Calculated properties

Calculations on CeYBiO₂ (No. 107) with r²SCAN yield a field gradient Vzz (Y) of 5.76 ×10²¹ V/m², a field gradient's asymmetry (Y) of 0.00, a field gradient Vzz (Bi) of -59.4 ×10²¹ V/m², a field gradient's asymmetry (Bi) of 0.00, a quadrupole coupling size (Bi) of 606 MHz and a highest NQR line (Bi) of 101 MHz.

With r²SCAN, we obtain for RaNiIO₆ (No. 149) a field gradient Vzz (Ra) of -43.2 ×10²¹ V/m², a field gradient's asymmetry (Ra) of 0.08, a field gradient Vzz (Ni) of -8.02 ×10²¹ V/m², a field gradient's asymmetry (Ni) of 0.19, a quadrupole coupling size (Ni) of 31.4 MHz and a highest NQR line (Ni) of 15.8 MHz.

Calculations on Ag2AlSbSe4 (P1) with r2SCAN+rVV10 yield a field gradient Vzz (Al) of 1.45 ×10²¹ V/m², a field gradient's asymmetry (Al) of 0.61, a quadrupole coupling size (Al) of 5.13 MHz, a highest NQR line (Al) of 1.45 MHz, a field gradient Vzz (Sb) of -10.3 ×10²¹ V/m² and a field gradient's asymmetry (Sb) of 0.18.

Calculations on Ca₄Ag₃Al (No. 25) with r²SCAN yield a field gradient Vzz (Al) of 2.08 ×10²¹ V/m², a field gradient's asymmetry (Al) of 0.14, a quadrupole coupling size (Al) of 7.36 MHz and a highest NQR line (Al) of 2.20 MHz.

Calculations on V₄W₄Cr (No. 139) with r²SCAN yield a field gradient Vzz (Cr) of 1.18 ×10²¹ V/m², a field gradient's asymmetry (Cr) of 0.00, a quadrupole coupling size (Cr) of 4.29 MHz and a highest NQR line (Cr) of 2.14 MHz.

Calculations on Sc3Mn7B2 (R-3m) with r²SCAN yield a field gradient Vzz (B) of -0.55 ×10²¹ V/m², a field gradient's asymmetry (B) of 0.65, a quadrupole coupling size (B) of 0.543 MHz and a highest NQR line (B) of 0.290 MHz.

With r²SCAN, we obtain for A-site-ordered perovskite SrCu₃Ru₄O₁₂ a field gradient Vzz (Sr) of 0.00 ×10²¹ V/m², a field gradient Vzz (Cu) of -7.29 ×10²¹ V/m², a field gradient's asymmetry (Cu) of 0.20, a quadrupole coupling size (Cu) of 38.8 MHz, a highest NQR line (Cu) of 19.5 MHz and a field gradient Vzz (Ru) of 0.24 ×10²¹ V/m².

Calculations on AcGaWO₆ (No. 149) with r²SCAN yield a field gradient Vzz (Ga) of -0.51 ×10²¹ V/m², a field gradient's asymmetry (Ga) of 0.00, a quadrupole coupling size (Ga) of 2.11 MHz, a highest NQR line (Ga) of 1.05 MHz, a field gradient Vzz (Ac) of -12.8 ×10²¹ V/m² and a field gradient's asymmetry (Ac) of 0.00.

Calculations on Bi₆MgO₄(AsO₄)₄ (No. 2) with r²SCAN yield a field gradient Vzz (Mg) of 2.18 ×10²¹ V/m², a field gradient's asymmetry (Mg) of 0.74, a quadrupole coupling size (Mg) of 10.5 MHz and a highest NQR line (Mg) of 2.90 MHz.

Calculations on Sr2Bi4Sb (Fmmm) with r2SCAN+rVV10 yield a field gradient Vzz (Sr) of 3.16 ×10²¹ V/m², a field gradient's asymmetry (Sr) of 0.45, a quadrupole coupling size (Sr) of 23.3 MHz, a highest NQR line (Sr) of 3.82 MHz, a field gradient Vzz (Sb) of 24.8 ×10²¹ V/m² and a field gradient's asymmetry (Sb) of 0.05.

With r2SCAN+rVV10, we obtain for borcarite (Ca₄Mg[B₄O₆(OH)₆](CO₃)₂) a field gradient Vzz (Ca) of -2.15 ×10²¹ V/m², a field gradient's asymmetry (Ca) of 0.82, a quadrupole coupling size (Ca) of 2.12 MHz, a highest NQR line (Ca) of 0.421 MHz, a field gradient Vzz (Mg) of 2.16 ×10²¹ V/m² and a field gradient's asymmetry (Mg) of 0.85.

Calculations on NiIrO₄ (No. 109) with r2SCAN+U yield a field gradient Vzz (Ni) of 1.01 ×10²¹ V/m², a field gradient's asymmetry (Ni) of 0.67, a quadrupole coupling size (Ni) of 3.97 MHz and a highest NQR line (Ni) of 2.13 MHz.